According to HSE06 hybrid DFT, the (11-20) surface of YNi4ZnSn2 (R-3m) (4.2 Å film) (remark: doubtful: it includes the strain energy of another functional's geometry) has a surface energy of 1.33 J/m². At the GGA-PBEsol level, a neutral Sr vacancy in Sr2CoPtN (P4/mmm) (30-atom cell, from the pure elements) shows a formation energy of 3.73 eV. At the MEAM (force field) level, the (1 0 0) surface plane of Co8Ti (I4/mmm) (11.2 Å thick film) shows a surface energy of 2.34 J/m². At the GGA-PBEsol level, KHgS (C2/m) (remark: doubtful) shows a static dielectric constant of 15.9. According to HSE06 hybrid DFT, a neutral P-on-Ga antisite in InGaPSb (I212121) (32-atom cell, from the pure elements) (remark: doubtful: it includes the strain energy of another functional's geometry) has a formation energy of 2.56 eV. According to rVV10, InAgMg2Ba (I4mm) has a density of states within about 0.4 eV of the Fermi level of 0.722 states/eV per atom. At the r2SCAN meta-GGA level, the (1 1 0) surface plane of CdS (P4_2/mnm) (17.5 Å thick film) shows a mean distance to the nearest neighbour of 2.463 Å, a distance between the film's outermost nuclei of 16.72 Å and a shortest distance between two atoms of 2.347 Å. According to r2SCAN meta-GGA, a neutral N interstitial in Sn3NiPd12 (P4/mmm) (pure-element reservoirs, 32-atom supercell) has a formation energy of 0.75 eV. According to HSE06 hybrid DFT, the (100) surface of MgSn2Sb2 (Cmc21) (4.7 Å film) (remark: doubtful: this k-mesh is coarse for a metal) has an electron affinity of 3.73 eV. At the rev-vdW-DF2 level, a two-dimensional structure of ordered WS1.5Te0.5 (P2/m) (3L) shows a hole mass (harmonic mean over directions) of 0.680 m_e. At the HSE06 hybrid DFT level, Ti-site Hf in MoTi2 (I4/mmm) (1/18 substitution) shows a density of states within about 0.4 eV of the Fermi level of 0.878 states/eV per atom. At the GGA-PBEsol level, Sn3Pd2IrLa3 (P-62m) shows a density of states within about 0.2 eV of the Fermi level of 0.432 states/eV per atom, a shear modulus (Hill average) of 47.02 GPa, a Young's modulus (Hill average) of 122.1 GPa, an elastic constant C11 of 153.6 GPa, an elastic constant C12 of 59.92 GPa and an elastic constant C13 of 80.21 GPa.